First-principles data

Formula; Case; Theory; Remark; Result
reaction SiH2OCH3* → SiHOCH3* + H* on Si-terminated ZrSi2(021) (axes c < a < b); -; rev-vdW-DF2; not checked against measurements; surface reaction energy ΔE, each adsorbate in its own cell -0.09 eV
NH2/NH-terminated amorphous Si3N4 (4.3 NH2/nm², 4.3 NH/nm²); "reaction N-H* + WCl5 → N-WCl4* + HCl at a full inhibitor layer of acetylacetone (enol) (bound by Hacac + NH2* → C5H7O2* + NH3; 3.4 per nm²), less one molecule per cell,, lateral cell area: 1.16 nm²"; r²SCAN+rVV10; "not checked against measurements; its edge-sharing tetrahedra may be unusually reactive; one patch of a glass that a learned potential made; the slab has a lower form"; ΔE_rxn (separated reactants → separated products) -0.44 eV
pristine Ru(0001); "reaction Ta(NtBu)(NMe2)3 → Ta(NtBu)(NMe2)2* + NMe2* (Ta(NtBu)(NMe2)3 = (tert-butylimido)tris(dimethylamido)tantalum) at a full inhibitor layer of (dimethylamino)trimethylsilane (bound by SiMe3(NMe2) → SiC5H14N* + ½ H2; 1.9 per nm²), less one molecule per cell,, lateral cell area: 1.57 nm²"; optB88-vdW//r²SCAN+rVV10; not checked against measurements; E(adsorbed products) − E(separated reactants) -1.80 eV
a-SiO2 slab with 4.1 surface OH per nm²; "reaction O-[C4H12NSi]* + Hf(MeCp)2Me(OMe) → O-Hf(MeCp)2(OMe)* + [C4H12NSi]Me (Hf(MeCp)2Me(OMe) = methoxo(methyl)bis(methylcyclopentadienyl)hafnium) at a full inhibitor layer of bis(dimethylamino)dimethylsilane (bound by SiMe2(NMe2)2 + H* → SiC4H12N* + C2H7N; 2.1 per nm²), less one molecule per cell,, lateral cell area: 1.45 nm²"; HSE06-D3(BJ)//r²SCAN+rVV10; "not checked against measurements; one patch of a glass that a learned potential made; the reference layer relaxed to a lower form; the slab has a lower form"; "E(adsorbed products) − E(separated reactants) -0.12 eV; ΔE_rxn (separated reactants → separated products) -0.29 eV"
fluorinated alpha-Al2O3(0001), 15.3 F/nm²; ligand transfer F* + AlCl(CH3)2 → CH3* + AlFCl(CH3), which hands CH3 to a top Al atom (originally bonded to 3 O and 3 F), lateral cell area of 1.37 nm²; ωB97M-V//r²SCAN+rVV10; "not checked against measurements; a surface atom is also pulled from its site"; ΔE from separated reactants to adsorbed products, prior to desorption 0.47 eV
the reaction MoH(NH2)Cp2* → MoHCp2* + NH2* on Mo/N-terminated β-Mo2N(001); -; RPBE//rev-vdW-DF2; this method puts whole depositions too far uphill; surface reaction energy ΔE, each adsorbate in its own cell 0.00 eV
formation of Al(CH3CH(CH2)CH3)* and (Cp)* from Al(CH3CH(CH2)CH3)(Cp)* on RhAl(110) with a terminating layer of Al and Rh atoms; -; r²SCAN+rVV10//rev-vdW-DF2; this method puts whole depositions too far uphill; surface reaction energy ΔE, each adsorbate in its own cell 0.07 eV
surface reaction CH3CH2CH3* → CH3CH2CH2* + H* on the Al-terminated γ-TiAl(110) surface; -; rev-vdW-DF2; not checked against measurements; surface reaction energy ΔE, each adsorbate in its own cell 0.19 eV
reaction Mo(C6H6)2* → Mo(cyclo[CCHCHCHCHCH])(C6H6)* + H* on Si-terminated tetragonal MoSi2(112); -; r²SCAN+rVV10//rev-vdW-DF2; this method puts whole depositions too far uphill; surface reaction energy ΔE, each adsorbate in its own cell -2.23 eV
bare Mo(110); "reaction Mo(CO)6 → Mo(CO)5* + CO* at a full inhibitor layer of (dimethylamino)trimethylsilane (bound by SiMe3(NMe2) → SiC5H14N* + ½ H2; 2.0 per nm²), less one molecule per cell,, 1.54 nm² cell"; optB88-vdW//r²SCAN+rVV10; not checked against measurements; E(adsorbed products) − E(separated reactants) -5.32 eV
NH2* + O* -> NH* + OH* step on the Si-terminated NiSi2(111) slab; -; r²SCAN+rVV10//rev-vdW-DF2; not checked against measurements; surface reaction energy ΔE, each adsorbate in its own cell 0.20 eV
surface decomposition of CH2C(CH)C(CH2)CH2* to CH2C(C)C(CH2)CH2* + H* on the Al termination of RuAl(100); -; RPBE//rev-vdW-DF2; not checked against measurements; surface reaction energy ΔE, each adsorbate in its own cell 0.83 eV
otherwise H-covered Si(001)-2×1; "reaction SiCl2(g) → SiCl2* (addition to dangling bonds; the Si atom bridges the two sites) at the two atoms of one dimer (bare Si and bare Si), 2.36 nm² cell"; RPBE//r²SCAN+rVV10; not checked against measurements; energy change on going from the separated reactants to the product -1.85 eV
CH3CH* + O* → CH3C* + OH* on Ir(111); -; optB88-vdW//rev-vdW-DF2; not checked against measurements; surface reaction energy ΔE, each adsorbate in its own cell -0.66 eV
unpassivated clean In0.5Ga0.5P(110) surface; "reaction Ga(CH3)3(g) → Ga(CH3)2* + CH3* (dissociative adsorption; Ga(CH3)2 goes to the P atom and CH3 to the Ga atom) at two bonded surface atoms (bare Ga and bare P), 1.36 nm² slab cell"; r²SCAN+rVV10; "not checked against measurements; one random arrangement of the alloy"; energy change on going from the separated reactants to the product -1.47 eV
cleavage of SiCl2N(CH3)2* into N(CH3)2* and SiCl2* on IrSi(011) terminated by Si (axis convention b < a < c); -; optB88-vdW//rev-vdW-DF2; not checked against measurements; surface reaction energy ΔE, each adsorbate in its own cell 0.22 eV